* Na3Fe(PO4)2 [C2/c, no. 15]: r²SCAN+U shifted to the HSE06 gap long-wavelength refractive index 1.70, electronic dielectric constant 2.88, real part of the complex refractive index at 589 nm 1.74, long-wavelength birefringence 0.035, Δn at 589 nm 0.045, Abbe no. 23
* Ni2PtS6 [C2/m, no. 12]: r²SCAN+rVV10 shifted to the HSE06 gap long-wavelength refractive index 4.14, electronic dielectric constant 17.1, real part of the complex refractive index at 589 nm 4.20, long-wavelength birefringence 0.899, Δn at 589 nm 1.771, threshold energy for direct absorption of 1 per micrometer 0.90 eV
* C8H8HoNO9 [P-1, no. 2]: r²SCAN+rVV10 shifted to the HSE06 gap long-wavelength refractive index 1.71, electronic dielectric constant 2.94, real part of the complex refractive index at 589 nm 1.75, long-wavelength birefringence 0.298, Δn at 589 nm 0.347, Abbe no. 22
* Tl2Ce2NpS6 [C2/m, no. 12]: r²SCAN+rVV10 shifted to the HSE06 gap long-wavelength refractive index 2.36, electronic dielectric constant 5.56, real part of the complex refractive index at 589 nm 3.53, long-wavelength birefringence 0.184, Δn at 589 nm 1.524, threshold energy for direct absorption of 1 per micrometer 2.10 eV
* SrCdTi2O6 [C2/c, no. 15]: r²SCAN shifted to the HSE06 gap long-wavelength refractive index 1.92, electronic dielectric constant 3.68, real part of the complex refractive index at 589 nm 1.96, long-wavelength birefringence 0.055, Δn at 589 nm 0.059, Abbe no. 29
* C10H16Cl6 [C2/c, no. 15]: r²SCAN+rVV10 shifted to the HSE06 gap long-wavelength refractive index 1.66, electronic dielectric constant 2.76, real part of the complex refractive index at 589 nm 1.68, long-wavelength birefringence 0.100, Δn at 589 nm 0.106, Abbe no. 59
* NaTbSeS [R3m, no. 160]: r²SCAN shifted to the HSE06 gap long-wavelength refractive index 2.29, electronic dielectric constant 5.24, real part of the complex refractive index at 589 nm 2.42, long-wavelength birefringence 0.127, Δn at 589 nm 0.167, Abbe no. 13
* SrMg2H6 [P4/mmm, no. 123]: r²SCAN shifted to the HSE06 gap long-wavelength refractive index 1.81, electronic dielectric constant 3.29, real part of the complex refractive index at 589 nm 1.87, long-wavelength birefringence 0.033, Δn at 589 nm 0.041, Abbe no. 23